{"formula": "isolated slab with 8 metal-atom layers built from bulk P42/nmc ZrO2 in the (100) orientation", "case": "hkl relative to a 3.6 Å × 3.6 Å × 5.2 Å cell, unpassivated", "xc": "r²SCAN+rVV10", "remark": "not checked against measurements; the film left that phase as it relaxed, and what it became depends on the search", "excess stress per face along the cell's 5.20 Å edge (positive if tensile) [N/m]": -6.46, "excess stress per face perpendicular to the cell's 5.20 Å edge (positive if tensile) [N/m]": 8.80, "magnitude of the shear excess stress per face along the cell's 5.20 Å edge [N/m]": 0.04}